Formula; Space group; Method; Remark; ΔE (vs. Cmc21 phase) [meV atom⁻¹]
SnO; Pmn21; SevenNet-0 (machine-learned potential); doubtful: it includes the strain energy of another functional's geometry; -35.00